Calculated properties

With GGA-PBEsol, we obtain for WMoO₆ (P2₁, monoclinic) (ε_biax = +2% in the (001) plane, all other strains zero) a calculated smallest direct gap of 1.177 eV.